1. half-Heusler LuPtBi (space group F-43m), neutral Lu vacancy, 24-atom cell, from the pure elements: GGA-PBE (remark: doubtful: it includes the strain energy of another functional's geometry) formation energy E_f 3.29 eV
2. BaSrTi2O6 (space group Cm), neutral O interstitial, 30-atom cell, from the pure elements: GGA-PBEsol formation energy E_f 1.52 eV
3. trigonal InGaN2 (space group P3m1, No. 156), neutral point defect In_Ga (site 1 of 4), 48-atom cell, from the pure elements: MACE-MPA-0 (machine-learned potential) formation energy E_f 0.90 eV
4. GaAl3O6 (space group R3), neutral Al-on-Ga antisite, 40-atom cell, from the pure elements: PBEsol+D3(BJ) (remark: doubtful: it includes the strain energy of another functional's geometry) formation energy E_f -3.00 eV
5. tetragonal Hf2ZrTiO8 (space group I-42m, No. 121), neutral point defect O_i, 24-atom cell, from the pure elements: SCAN (remark: doubtful: it includes the strain energy of another functional's geometry) formation energy E_f 1.74 eV
6. C54 TiSi2 (space group Fddd), neutral N interstitial, under -3% of biaxial strain in the (010) plane, 36-atom cell, Si-rich: r²SCAN (remark: doubtful: it includes the strain energy of another functional's geometry) formation energy E_f 1.34 eV
7. monoclinic Mo2S3Se (space group Pm, No. 6), neutral point defect V_S (site 1 of 3), 36-atom cell, from the pure elements: r2SCAN+D3(BJ) formation energy E_f 3.40 eV
8. cubic Al4Sb3As (space group P-43m, No. 215), neutral point defect As_Sb, 32-atom cell, from the pure elements: LDA (remark: doubtful: it includes the strain energy of another functional's geometry) formation energy E_f -0.37 eV
9. CdZnO2 (space group R3m), neutral Cd vacancy, 28-atom cell, from the pure elements: GGA-PBEsol formation energy E_f 4.62 eV
10. monoclinic SiGe (space group Cm, No. 8), neutral point defect Si_Ge (site 1 of 6), 36-atom cell, Si-rich: r²SCAN (remark: doubtful: it includes the strain energy of another functional's geometry) formation energy E_f 0.27 eV
11. hexagonal MoVS2Se2 (space group P-6m2, No. 187), neutral point defect S_Mo, 24-atom cell, from the pure elements: r²SCAN (remark: doubtful: it includes the strain energy of another functional's geometry) formation energy E_f 6.16 eV
12. orthorhombic TiTaSi4 (space group Amm2, No. 38), neutral point defect Si_Ti, 30-atom cell, from the pure elements: GGA-PBEsol formation energy E_f 3.75 eV
13. tetragonal KTaO3 (potassium tantalum oxide) (space group P4/mmm, No. 123), neutral point defect V_Ta, under -1% of biaxial strain in the (001) plane, 30-atom cell, from the pure elements: r²SCAN (remark: doubtful: it includes the strain energy of another functional's geometry) formation energy E_f 19.43 eV
14. monoclinic Y2Sc3InN6 (space group C2/m, No. 12), neutral point defect V_Sc (site 1 of 2), 24-atom cell, from the pure elements: MACE-MPA-0 (machine-learned potential) formation energy E_f 8.12 eV
15. monoclinic Ge3Si4 (space group Cm, No. 8), neutral point defect V_Si (site 6 of 8), 42-atom cell, Si-rich: GGA-PBEsol (remark: doubtful: it includes the strain energy of another functional's geometry) formation energy E_f 2.62 eV
16. orthorhombic Al2GaBNP3 (space group Amm2, No. 38), neutral point defect O_i, 32-atom cell, from the pure elements: MACE-MPA-0 (machine-learned potential) formation energy E_f -2.64 eV